Calculations on Hf₂AlC (space group R3̄m, no. 166) with PET-OMat-S (machine-learned potential) yield a lowest q = 0 optical phonon frequency ν_opt (minus sign if imaginary) of 128.2 1/cm.
With SevenNet-l3i5 (machine-learned potential), we obtain for Rb₂AuBr (space group R3̄m, no. 166) a lowest q = 0 optical phonon frequency ν_opt (minus sign if imaginary) of 36.73 1/cm.
With DFT (PBEsol), we obtain for ordered In₀.₈Ga₀.₂As₀.₂P₀.₈ (space group R3m, no. 160) a lowest q = 0 optical phonon frequency ν_opt (minus sign if imaginary) of 35.45 1/cm, a mean κ_lat (T = 300 K) of 18.81 W/m·K, a lattice thermal conductivity κ⊥ (normal to c) at 300 K of 21.04 W/m·K and a Tr(κL)/3 at 300 K with zero isotopic mass variance of 18.92 W/m·K.
With DFT (PBEsol), we obtain for ordered Hg₀.₂Zn₀.₈Se₀.₄Te₀.₆ (space group R3m, no. 160) a lowest q = 0 optical phonon frequency ν_opt (minus sign if imaginary) of 18.94 1/cm.
Calculations on SnSi₁₃ (space group R3m, no. 160) with r2SCAN meta-GGA yield a lowest q = 0 optical phonon frequency ν_opt (minus sign if imaginary) of 51.36 1/cm, a mean κ_lat (T = 300 K) of 55.77 W/m·K, a lattice thermal conductivity κ⊥ (normal to c) at 300 K of 71.27 W/m·K and a Tr(κL)/3 at 300 K with zero isotopic mass variance of 60.72 W/m·K.
Calculations on ordered Cs₀.₅Na₀.₅ZnP (space group P3̄m1, no. 164) with PET-OMat-S (machine-learned potential) yield a lowest q = 0 optical phonon frequency ν_opt (minus sign if imaginary) of 49.57 1/cm, a mean κ_lat (T = 300 K) of 2.373 W/m·K, a lattice thermal conductivity κ⊥ (normal to c) at 300 K of 3.250 W/m·K, a lattice thermal conductivity κL along c at 300 K of 0.617 W/m·K and a Tr(κL)/3 at 300 K with zero isotopic mass variance of 2.417 W/m·K.
In the lab, unstrained Ba2GeO4 (orthorhombic, Pnma) shows a refractive index of 1.87 (at 589 nm, greatest principal value). With r2SCAN meta-GGA, we obtain for Ba2GeO4 (space group Ama2) (on the lattice of Sr2GeO4) a lowest q = 0 optical phonon frequency ν_opt (minus sign if imaginary) of 47.02 1/cm, an average electronic part of the relative permittivity of 3.556 and an orientationally averaged refractive index in the long-wavelength limit of 1.886.
Calculations on CuSi (space group Immm, no. 71) with HSE06 hybrid DFT yield a lowest q = 0 optical phonon frequency ν_opt (minus sign if imaginary) of 66.80 1/cm.